C₄HfSi₂Ta (P3m1); RPA@r2SCAN; ΔEf: -0.08 eV/atom
AlFeIr₆ (P4/mmm), UUD spin structure; PBEsol (remark: doubtful); energy relative to the FM-initialized state: -13.20 meV per Fe atom
LuO₇Si₂Y (C2); MACE-MPA-0 (machine-learned potential); mean atomic volume: 13.1 A^3/atom
PuSe (Pm-3m); r2SCAN; elastic tensor component C12: 57.16 GPa; elastic tensor component C44: 41.89 GPa; maximum local spin moment: 5.663 μ_B; Hill-averaged Poisson ratio: 0.292; longitudinal sound velocity vl (polycrystalline): 3.360 km/s; shear sound speed (polycrystalline): 1.820 km/s